First-principles data

PBEsol predicts that BaSrPtZn [R3m] has an elastic constant C33 of 23.89 GPa, an elastic constant C44 of 5.02 GPa, an isotropic Poisson ratio (VRH) of 0.331, a longitudinal wave velocity of the polycrystalline aggregate of 2.421 km/s, a shear sound speed (polycrystalline) of 1.217 km/s and a θ_D from the mean sound velocity of 125.8 K.
r²SCAN gives a V_Ba× center in BaPd2Au4 [I4/mmm] (28-atom supercell) (remark: doubtful) a density of states within about 0.4 eV of the Fermi energy of 0.456 states/eV per atom.
r2SCAN+rVV10 predicts that Al8Sb3P5 [C2] (remark: doubtful: it includes the strain energy of another functional's geometry) has a formation energy referenced to the P42/mnm phases of AlP and AlSb of 73.46 meV/atom.
r²SCAN predicts that the (010) RbCo3O6 surface [C2/m] (t_film = 8.4 Å) has an ionisation energy of 5.8 eV.